{"formula": "tetragonal Pb2AlNbO6", "sg": "#123", "xc": "HSE", "computed energy gap [eV]": 1.82}